Within r2SCAN+rVV10, the band of the antisymmetric Si-O stretch of O bonded to two Si (mixed with the rock of CH3 bonded to N; one mode per cell) at the reacting site after the step O-SiMe3* + SiH(NMe2)3 → O-SiH(NMe2)2* + SiMe3(NMe2) (earlier: SiMe3(NMe2) binds at O-H and loses NMe2 as HNMe2) on hydroxylated (101) face of α-cristobalite SiO₂ with 4.9 OH nm⁻² present as single silanols (cell area 1.6 nm²) (remark: such values missed their lab check in r2SCAN+rVV10; the product may have lower forms) is found to have a harmonic normal-mode frequency of 1109 cm⁻¹.